Compound & Space group & Case & Method & Remark & Result \\
\hline
HfO2 & Pca21 & vacancy of Hf, net spin 1 μB at charge -3 and 0 μB at charge -4, in a metastable form at charge -4 & r2SCAN meta-GGA & one charge is never the lowest (negative U) & mass-weighted displacement ΔQ between the charge states (-3/-4) 3.53 amu^½ Å; largest displacement of an atom between the charge states (-3/-4) 0.26 Å \\
beta-trisilicon tetranitride & - & Y-on-Si substitution (YSi), total spin moment of 1 μB in the 0 charge state and 0 μB in the -1 charge state & DD-r²SCAN & - & mass-weighted displacement ΔQ between the charge states (0/-1) 1.13 amu^½ Å; largest displacement of an atom between the charge states (0/-1) 0.11 Å \\
4H-carborundum & - & F–vacancy defect pair (FC–VSi), hk pair with h on the Si sublattice and k on the C sublattice, net magnetic moment 1 μB when the charge is +2 and 2 μB when it is +1 & DD-r²SCAN & may be a broken-symmetry spin state & mass-weighted displacement ΔQ between the charge states (+2/+1) 0.73 amu^½ Å; largest displacement of an atom between the charge states (+2/+1) 0.07 Å \\
Si (elemental silicon) & - & substitutional Be (BeSi), total spin moment of 0 μB in the 0 charge state and 1 μB in the -1 charge state & HSE06 hybrid DFT & the spin is unsure; depends on the cell's size & mass-weighted displacement ΔQ between the charge states (0/-1) 1.12 amu^½ Å; largest displacement of an atom between the charge states (0/-1) 0.09 Å \\
GaN (gallium mononitride) & - & W at an interstitial site (W$_{\mathrm{i}}$), spin state with total moment 0 μB for defect charge +4 and 1 μB for defect charge +3, metastable form of the defect at charge +4 & HSE06 hybrid DFT & - & mass-weighted displacement ΔQ between the charge states (+4/+3) 2.60 amu^½ Å; largest displacement of an atom between the charge states (+4/+3) 0.24 Å \\
monoclinic zirconium(IV) oxide & - & Ge-on-Zr substitution (GeZr), total spin moment of 1 μB in the -1 charge state and 0 μB in the -2 charge state & HISS & one charge is never the lowest (negative U) & mass-weighted displacement ΔQ between the charge states (-1/-2) 1.89 amu^½ Å; largest displacement of an atom between the charge states (-1/-2) 0.14 Å \\
alpha-quartz silicon(IV) oxide & - & Hg-on-Si substitution (HgSi), spin state with total moment 0 μB for defect charge 0 and 1 μB for defect charge -1, metastable form of the defect at charge 0 & HSE06 hybrid DFT & - & mass-weighted displacement ΔQ between the charge states (0/-1) 10.45 amu^½ Å; largest displacement of an atom between the charge states (0/-1) 0.59 Å \\
α-aluminum(III) oxide & R$\bar{3}$c & C at an interstitial site (C$_{\mathrm{i}}$), total spin moment of 0 μB in the 0 charge state and 1 μB in the -1 charge state & r2SCAN meta-GGA & - & mass-weighted displacement ΔQ between the charge states (0/-1) 2.34 amu^½ Å; largest displacement of an atom between the charge states (0/-1) 0.32 Å \\
an O vacancy near the interface of amorphous HfO2 on monolayer MoS2 & - & 5.2 Å into the amorphous HfO2 from interface 1, at a site bonded to 4 Hf & HSE06+D3(BJ) & one site in one model; one charge is only metastable; a nearby site is lower; a lower state of another sort isn't counted; not converged with the cell's size; a lower structure may be missing; this method missed its lab check; includes rebonding & mass-weighted displacement ΔQ between the charge states (+2/0) 28.1 amu^½ Å \\
InGaZnO$_4$ (indium gallium zinc oxide) & P2/m & Co-on-Ga substitution (CoGa), ordered cations, spin moment of 4 μB in the 0 charge state and 3 μB in the -1 charge state & HISS & - & mass-weighted displacement ΔQ between the charge states (0/-1) 2.36 amu^½ Å; largest displacement of an atom between the charge states (0/-1) 0.17 Å \\
hafnon (hafnium(IV) silicate) & - & P-on-Si substitution (PSi), total spin moment of 1 μB in the -2 charge state and 0 μB in the -3 charge state & HISS & one charge is never the lowest (negative U); it has rearranged away from the named sites & mass-weighted displacement ΔQ between the charge states (-2/-3) 9.28 amu^½ Å; largest displacement of an atom between the charge states (-2/-3) 1.09 Å \\